First-principles data

Bis(ethylcyclopentadienyl)ruthenium adsorbed on a full inhibitor layer of (dimethylamino)trimethylsilane (bound by SiMe3(NMe2) + H* → SiC3H9* + C2H7N; 3.0 per nm²) on hydroxylated monoclinic ZrO2(-111), with 4.5 bridging OH per nm² (1.33 nm² cell, gas at 10 Pa) was studied in transition-state theory on rev-vdW-DF2//r2SCAN+rVV10 (remark: not checked against measurements; with estimated vibrations), where its base-10 logarithm of the equilibrium fractional coverage of the intact adsorbate at 250 °C, without reactions equals -10.3.
Within ωB97M-V/SMD//B3LYP-D4 with no outer waters, the aqueous conversion of [Sn(OH)2(H2O)] (distorted trigonal pyramidal, singlet) to [Sn(OH)2] (bent, singlet) (H₂O(l) used to balance the equation) (remark: not checked against measurements) is found to have a ΔG° at 25 °C of 12.7 kJ mol⁻¹.
Within CCSD(T)//ωB97X-D3(BJ), the gas-phase dissociative electron attachment e⁻ + HfMeF → HfMe⁻ + F (remark: not checked against measurements; the spin-orbit correction may lower a closed shell slightly too much) is found to have a thermochemical threshold at 0 K of 6.79 eV.
A Si atom (bonded to 1 H at 1.48 Å and 3 Si at 2.35 to 2.38 Å; 0.6 Å into the Si from the Si/SiO2 interface at the channel's lower face) in a stack of Al2O3/SiO2 on Si(001) was studied in HSE06 ΔSCF (remark: atoms' shifts narrowly missed their lab check; one small model of the interface; the frozen core made Si's shifts 12% too large in test molecules), where its Si 2p binding energy shift relative to the average inside the Si layer equals -0.05 eV.
P42/nmc ZrO2 containing 3.12% uncompensated V_O per O site (no applied stress or strain, modeled with a Zr32O62 cell) was studied in r2SCAN+rVV10 (remark: not checked against measurements), where its arithmetic mean of the Voigt and Reuss bulk moduli equals 194 GPa and its shear modulus G (VRH) equals 76 GPa.
Within r²SCAN, W at the coincidence interface of Ru(0001) with N-terminated TiN(111) (substituting on the most open Ru site, one solute atom per 1.01 nm², matched at 16:13 surface cells, rotated by 13.9°, TiN strained by 0.3% and 0.3%) (remark: not checked against measurements; an idealized interface, with no sites tried inside the TiN) is found to have an E_seg vs. substitutional solute in bulk Ru (E_seg < 0: segregation favored) of -0.14 eV.
The reaction H(g) → H(surface) on bare buckled-dimer Si(100), p(2×2) cell, following hydrogen adsorption to 3.4 × 10¹⁴ cm⁻² (1.18 nm² surface cell) was studied in rev-vdW-DF2//r2SCAN+rVV10 (remark: r2SCAN+rVV10 missed its lab check on metals), where its cumulative average reaction energy up to this coverage, starting from zero equals -3.36 eV.
A Zn atom (bonded to 4 O at 1.87 to 2.05 Å) in In-Zn-O in the amorphous phase (In:Zn at. ratio 1:1) (pristine, quenched model 1) was studied in r2SCAN with semicore states (remark: such values missed their lab check; a learned potential made the glass), where its C_Q (e²qQ/h) of ⁶⁷Zn equals -21.1 MHz.
Within transition-state theory on optB88-vdW//r2SCAN+rVV10, the reaction O-H* + SiMe2(NMe2)2 → O-SiMe2(NMe2)* + HNMe2 (SiMe2(NMe2)2 = bis(dimethylamino)dimethylsilane) on amorphous Ta2O5 with 4.7 OH per nm² (1.27 nm² cell, gas at 10 Pa) (remark: r2SCAN+rVV10 missed its lab check on sticking probabilities; a lower path may exist; one patch of a glass that a learned potential made; the saddle may be that of another motion; the slab has a lower form; with estimated vibrations) is found to have a base-10 logarithm of the per-site net rate in s⁻¹ at 150 °C, assuming no competing reactions of 4.3, a base-10 logarithm of the per-site net rate in s⁻¹ at 250 °C, assuming no competing reactions of 4.3, a base-10 logarithm of the per-site net rate in s⁻¹ at 350 °C, assuming no competing reactions of 4.2 and a base-10 logarithm of the per-site net rate in s⁻¹ at 450 °C, assuming no competing reactions of 4.1.
Within ωB97M-V/SMD//B3LYP-D4, the aqueous cleavage of the Si-O bond of Si(OH)3-OB(OH)3⁻ (a cluster model of borosilicate glass) by HF with H3O⁺ (3 additional explicit water molecules, 1 M preassociated etchant, associative pathway) (remark: this method missed its lab check) is found to have a free energy of the adduct INT4 relative to the isolated reactants at 25 °C of -29.4 kJ mol⁻¹, a Gibbs free energy at 25 °C of the fifth transition structure (breaking Si–O bond) referenced to the infinitely separated reactants of -17.3 kJ mol⁻¹ and a ΔG of the product complex vs. separated reactants (25 °C) of -46.6 kJ mol⁻¹.
An In atom (bonded to 5 O; 3.00 Å from the defect) at interstitial H (charge -1; as a hydroxyl; nearest metals In at 2.7 Å, In at 2.7 Å, In at 2.9 Å, In at 3.0 Å and Ga at 3.0 Å) in amorphous In-Ga-Zn-O (In:Ga:Zn = 3:1:1) was studied in r²SCAN (remark: not checked against measurements; a learned potential made the glass; metals trap two of the electrons, and in HSE06 such forms are almost never as stable as charge +1; without the cell's charged background, about 0.2 eV higher per unit of positive charge; with the core hole its sign may differ), where its initial-state In 1s binding energy relative to the average for indium in the defect-free film equals 0.30 eV and its initial-state In 1s core-level binding energy shift relative to the same atom in the defect-free structure equals 0.06 eV.
wurtzite GaN with Ca on 8.33% of the cation sites and Ti on 8.33% of the cation sites (stress-free, one quasi-random Ga40Ca4Ti4N48 cell, lowest unconstrained path found for polarization reversal in 48 formula units) was studied in DFT-LDA (remark: not checked against measurements), where its switching barrier E_b equals 90.9 meV per formula unit.